Calculated properties

formula  space group  method  ε′(633 nm)  imaginary part of the dielectric function at 633 nm
IrRuMn₂Ti₂Si₂  P-4m2, #115  DFT-r2SCAN  33  21
SrCa3Pd  Amm2  DFT-r2SCAN  -8.5  5.2
RhNi₂V  Pmmn, #59  DFT-r2SCAN  1.6  54
Sn₄Sb₂AsSe  Fmm2, #42  r2SCAN+rVV10  -8.0  33